BaSiF6(11-20) (R-3m)/SnSe(100) (Pnma) junction
functional: r2SCAN+rVV10
work of separation per unit area: 0.267 J/m²
minimum distance across the interface d_min: 3.10 Å
dipole-induced potential shift at the interface: 0.103 eV

CuI(110) (F-43m)/TiO2(110) (P42/mnm) junction
functional: r2SCAN+rVV10
work of separation per unit area: 0.236 J/m²
minimum distance across the interface d_min: 2.00 Å
dipole-induced potential shift at the interface: -0.326 eV

I4/mmm In(001) on Pmn21 Cu2CdSiSe4(010)
functional: r2SCAN+rVV10
minimum distance across the interface d_min: 2.67 Å
dipole-induced potential shift at the interface: -0.323 eV

TaN on InGaAs2(110)
functional: r2SCAN with HSE06 band edges
remark: this method failed a lab check: a barrier's change between two contacts on one III–V crystal; this method failed a lab check: a barrier's change between two nitrides or other such compounds on Si or Ge
electron injection barrier: 0.0935 eV
hole injection barrier: 0.425 eV